DFT results

* PdGeS$_3$ [C2/m]: HSE06 calculated band gap 2.23 eV
* Na$_2$Ta$_2$Se$_3$S [P3m1]: r2SCAN elastic constant C33 128.7 GPa, elastic constant C44 42.00 GPa, Poisson's ratio (Hill average) 0.231, longitudinal speed of sound in a polycrystal 4.445 km/s, transverse speed of sound in a polycrystal 2.629 km/s, elastic Debye temperature 321.8 K